First-principles data

## non-crystalline In–Ga–Zn oxide with [In]:[Ga]:[Zn] = 5:1:3, O atom (bonded to 2 In and 2 Zn; 2.68 Å from the defect) at an O vacancy holding one H (charge -1; as H on metal; the missing O was bonded to 1 In, 1 Ga and 1 Zn; nearest metals Zn at 1.5 Å, In at 2.1 Å, Ga at 2.5 Å, Zn at 3.3 Å and Zn at 3.4 Å)
HSE06 on r2SCAN geometries results
remark: such values missed their lab check; a learned potential made the glass; it may ionize in a larger cell; metals trap two of the electrons, and in HSE06 such forms are almost never as stable as charge +1
¹⁷O C_Q: 2.79 MHz